{"formula": "HfCs2Br5I", "sg": "I4mm", "case": "biaxially strained by -1% in the (110) plane", "xc": "LDA", "calculated minimum direct band gap [eV]": 2.658}
{"formula": "Ti2FeNi9", "sg": "P4/mmm", "xc": "GGA-PBEsol", "ΔHf [eV atom⁻¹]": -0.35}
{"formula": "CeAsSb", "sg": "P4/nmm", "xc": "r²SCAN", "volume per atom [A^3/atom]": 25.5}
{"formula": "VHfNbS6", "sg": "R3", "xc": "r2SCAN+D3(BJ)", "remark": "doubtful: it includes the strain energy of another functional's geometry", "ΔHf [eV atom⁻¹]": -1.39}
{"formula": "Sc2AsSb", "sg": "P4/mmm", "case": "P2/m order with 67% unlike pairs", "xc": "r²SCAN", "volume per atom [A^3/atom]": 23.1}
{"formula": "Cu2CaO3", "sg": "Cmmm", "xc": "MACE-MPA-0 (machine-learned potential)", "ΔHf [eV atom⁻¹]": -1.49}
{"formula": "MnCr3Ga4", "sg": "P4/mmm", "xc": "PET-OMat-S (machine-learned potential)", "second-order elastic constant C44 [GPa]": 68.25, "isotropic Poisson ratio (VRH)": 0.392}
{"formula": "NbScF8", "sg": "Amm2", "xc": "rSCAN", "remark": "doubtful: it includes the strain energy of another functional's geometry", "ΔHf [eV atom⁻¹]": -3.57}
{"formula": "NiRhCo6", "sg": "Pmm2", "xc": "MGGAC", "electronic DOS in a window of about ±0.2 eV centered on the Fermi energy [states/eV per atom]": 0.781, "degree of spin polarisation around EF [%]": -59.12, "maximum atom-resolved spin moment [μ_B]": 1.952}
{"formula": "InTi5", "sg": "Cmmm", "case": "uniaxial strain ε = -0.75% along [010]", "xc": "AM05", "electronic DOS in a window of about ±0.2 eV centered on the Fermi energy [states/eV per atom]": 1.380}
{"formula": "Pt4Co4Si3Ge", "sg": "Pm", "xc": "r²SCAN", "unit-cell parameter a [Å]": 5.294, "unit-cell edge length b [Å]": 3.848, "lattice constant c [Å]": 7.598, "density ρ [g/cm3]": 12.58, "average nearest-neighbor distance [Å]": 2.383, "angle between the a and c axes of the conventional cell [deg]": 90.58}
{"formula": "PtCoZr2Si2", "sg": "C2/m", "xc": "HISS", "volume per atom [A^3/atom]": 15.3}
{"formula": "Al3Pt2", "sg": "P-3m1", "case": "uniaxial strain ε = +2% along [11-20]", "xc": "EV93", "electronic DOS in a window of about ±0.2 eV centered on the Fermi energy [states/eV per atom]": 0.178}
{"formula": "Al2Mg2Se5", "sg": "P-3m1", "xc": "PBEsol+D3(BJ)", "calculated minimum direct band gap [eV]": 1.201}
{"formula": "Ni2Co2Fe3Mn3", "sg": "P4mm", "case": "biaxially strained by -1.5% in the (001) plane", "xc": "SOGGA", "remark": "doubtful", "net magnetization [Bohr magnetons per atom]": 0.74}
{"formula": "Al2Zn2Te5", "sg": "P-3m1", "xc": "r²SCAN", "electronic DOS in a window of about ±0.2 eV centered on the Fermi energy [states/eV per atom]": 0.124}